DFT results

When cyclo[C(CH2CH3)CH2CH2CHCH]* on Rh(100) is calculated with RPBE//rev-vdW-DF2 (remark: the same calculation in rev-vdW-DF2 missed its lab check), the formation energy (against CH4(g) and H2(g)) is 7.07 eV.

When atomic H adsorbed on Ir(211) precovered with 3.7 Si per nm² (1.09 nm² cell) is calculated with optB88-vdW//rev-vdW-DF2 (remark: the same calculation in rev-vdW-DF2 missed its lab check on clean surfaces), the formation energy (against H2(g)) is -0.65 eV and the change in adsorption energy from the clean surface (positive if weaker) is 0.07 eV.

We ran r²SCAN on Au on Si's site near the interface of pseudomorphic Si0.75Ge0.25 on Si(001) (2.0 Å into the Si from interface 1, at a site bonded to 4 Si, Fermi level at the VBM of Si0.75Ge0.25, against fcc Au and Si) (remark: one site in one model; not checked against measurements) and found that its formation energy (charge +2) is 2.03 eV, its formation energy (charge +1) is 1.70 eV, its formation energy (charge 0) is 1.65 eV, its formation energy (charge -1) is 1.87 eV and its formation energy (charge -2) is 2.54 eV.

When N on O's site in amorphous Ga-Zn oxide (Ga:Zn = 5:1) (mean over 7 sites with 3 Ga around the defect's anion, Fermi level at the conduction band minimum, against ½N2 and ½O2) is calculated with HSE06 (remark: a learned potential made the glass; not checked against measurements, and a related check on crystals missed), the formation energy (charge -1) is 3.13 eV.

We ran optB88-vdW//rev-vdW-DF2 on atomic oxygen on Ru(0001) at a preadsorbed hfac coverage of 1.3 nm⁻² (1.59 nm² cell, hfac: hexafluoroacetylacetonate) (remark: the same calculation in rev-vdW-DF2 missed its lab check on clean surfaces) and found that its formation energy (against H2O(g) and H2(g)) is -0.76 eV.